Calculations on a Si_Ga center in lanthanum rhodium gallium germanide (LaRh2GaGe) in No. 107 (1 out of 5) with hybrid DFT (HSE06) yield an energy of substitution of -0.7 eV. With DFT (r2SCAN), we obtain for the (001) facet of intermetallic HfPd2Au6 in No. 12 (12.3 Å thick) a surface energy γ of 1.1 J m⁻². With DFT (r2SCAN), we obtain for intermetallic Ag9AuSn4 in No. 1 (large pair separation) a unit cell dimension a of 7.270 Å, a lattice constant b of 9.282 Å, a unit cell dimension c of 9.305 Å and a minimum Au–Au separation of 5.027 Å. With DFT (r2SCAN), we obtain for LaTl2P2S7 in No. 12 a unit cell dimension a of 20.82 Å, a lattice constant b of 6.687 Å and a unit cell dimension c of 9.671 Å. With SOGGA, we obtain for a neutral Va_Al center (12-fold site) in intermetallic BaPt4Al6 in No. 187 (33-atom host supercell) a density of states within about 0.4 eV of the Fermi energy of 0.392 states/eV per atom. Calculations on Br substituting for I in ZrVI6 in P-31m (1 in 18) with PBEsol+DMFT (remark: not the ground state) yield a largest screened d-shell local moment in the paramagnetic phase of 3.005 μ_B and a largest unscreened (instantaneous) d-shell local moment of 3.149 μ_B. With hybrid DFT (HSE06), we obtain for Hf substituting for La (site 2 of 2) in La6RuIr2Rh in R3 (1 in 18) a density of states within about 0.4 eV of the Fermi energy of 0.467 states/eV per atom. With HSEsol, we obtain for niobium cobalt phosphide (NbCoP) in No. 62 a density of states within about 0.4 eV of the Fermi energy of 0.495 states/eV per atom. With DFT (r2SCAN), we obtain for intermetallic W2Pt4Ni3 in No. 12 a unit cell dimension a of 8.612 Å, a lattice constant b of 3.785 Å, a unit cell dimension c of 7.993 Å, a calculated density of 17.84 g/cc, a mean nearest-neighbour distance of 2.597 Å and a ∠(a, c) of the conventional cell of 108.9 °. Calculations on the (0001) facet of francium arsenide (Fr3As) in No. 194 (17.0 Å thick) with DFT (PBEsol) yield a surface energy γ of 0.1 J m⁻². With HSE12, we obtain for VSeSH in Pm a median ħω of optical transitions of 4.500 eV. With DFT (r2SCAN), we obtain for an As_Sb center (next to 3 K and 8 Rb) in rubidium potassium sodium antimonide (Rb4KNaSb2) in No. 187 (1 out of 8) an energy of substitution of 0.3 eV. With DFT (r2SCAN), we obtain for a substitutional vanadium impurity at the Hf site (next to 10 Hf and 2 Si) in hafnium silicide (Hf8Si) in No. 139 (1 out of 24) an energy of substitution of 0.6 eV. Calculations on BaCoS2O8 in C2/m with DFT (PBEsol) yield a largest local magnetic moment (spin contribution) of 2.597 μ_B. Calculations on a neutral Ni vacancy in Hf3Ni4Si4 in Immm (33-atom cell) with DFT (r2SCAN) yield a mean radial displacement of the defect's first coordination shell (positive outward) of -0.033 Å and a largest displacement of a host atom of 0.076 Å. Calculations on an Ag_Ru center in intermetallic MgRuIn2 in No. 63 (1 out of 6) with DFT (LDA) (remark: doubtful: it includes the strain energy of another functional's geometry) yield an energy of substitution of -0.3 eV.